Calculated properties

| crystal | symmetry | functional | result |
|---|---|---|---|
| Ra₄PbS₅ | I4 | r²SCAN+rVV10 | calculated E_g (direct) 2.89 eV; calculated fundamental gap including spin–orbit effects 2.62 eV |
| SrCuPuO₅ | C2/c | DFT-HSE06 | calculated E_g (direct) 1.71 eV |
| CoIrCl₆ | P1 | DFT-HSE06 | calculated E_g (direct) 0.96 eV |
| Ra₄AmO₅ | I4 | DFT-HSE06 | calculated E_g (direct) 0.63 eV |
| RbInSb | C2/m | DFT-HSE06 | calculated E_g (direct) 0.70 eV; calculated fundamental gap including spin–orbit effects 0.40 eV; calculated E_g^dir (with SOC) 0.63 eV |
| Li₂AgSbBr₆ | R3 | DFT-HSE06 | calculated E_g (direct) 3.52 eV; calculated fundamental gap including spin–orbit effects 3.10 eV; calculated E_g^dir (with SOC) 3.31 eV |
| C₁₈H₁₇N₃OS | P1̄ | DFT-HSE06 | calculated E_g (direct) 3.70 eV; calculated fundamental gap including spin–orbit effects 3.62 eV |
| Li₃Sc₃TcO₈ | R3̄m | DFT-HSE06 | calculated E_g (direct) 3.52 eV |